Simulation summary

Q: What does HSE give for Cu2Ge2Te3 in R-3m?
A: The volume per atom is 23.5 Å³/atom.

Task: estimate the HSE result for rhombohedral InAlAs2 in R3m, no. 160.
Answer: volume per atom 25.6 Å³/atom

Task: estimate the r2SCAN+rVV10 result for CsAgSiTe3 in P213.
Answer: volume per atom 37.1 Å³/atom

Task: estimate the r²SCAN result for orthorhombic InAlF4 in Imma, no. 74.
Answer: volume per atom 14.2 Å³/atom

Task: estimate the r²SCAN result for hexagonal CoMn2GeTe2 in P63/mmc, no. 194.
Answer: volume per atom 21.1 Å³/atom

Task: estimate the r²SCAN result for orthorhombic PaNbO5 in Pnma, no. 62 (spin-paired calculation).
Answer: volume per atom 14.2 Å³/atom

Task: estimate the r2SCAN+rVV10 result for tetragonal Li10Bi4Te3 in P4/mmm, no. 123.
Answer: volume per atom 23.5 Å³/atom

Q: What does r²SCAN give for cubic CaAu in Pm-3m, no. 221?
A: The volume per atom is 23.4 Å³/atom.

Task: estimate the r²SCAN result for cubic Ca2Tm6CP6 in Fm-3m, no. 225.
Answer: volume per atom 23.2 Å³/atom

Task: estimate the r²SCAN result for Ti4Nb4C5N3 in R-3m.
Answer: volume per atom 10.5 Å³/atom

Task: estimate the r2SCAN+rVV10 result for RaBa3Ce4As8 in R-3m.
Answer: volume per atom 31.1 Å³/atom

Task: estimate the r²SCAN result for tetragonal Na2AgAl4Si2 in P4/nmm, no. 129.
Answer: volume per atom 19.9 Å³/atom

Task: estimate the r²SCAN result for orthorhombic CsNd2Br7 in Cmc21, no. 36.
Answer: volume per atom 37.4 Å³/atom

Task: estimate the r²SCAN result for Ag5Zn3Al3 in P3m1.
Answer: volume per atom 16.5 Å³/atom

Q: What does r²SCAN give for hexagonal Zr4SeS3 in P-6m2, no. 187?
A: The volume per atom is 18.4 Å³/atom.

Q: What does r2SCAN+rVV10 give for trigonal GaGeAs in P3m1, no. 156?
A: The volume per atom is 22.6 Å³/atom.